Simulation summary

GGA-PBEsol predicts that NbZrTiN3 (P3m1) (remark: doubtful) has a ⟨dNN⟩ (Nb site, 6-fold coordination) of 2.194 Å.